Simulation summary

According to HSE06 hybrid DFT, Hf$_{2}$TaCo$_{4}$Ge$_{2}$Si$_{2}$ (Imm2, no. 44) has a density of states within about 0.4 eV of the Fermi level of 0.352 states/eV per atom.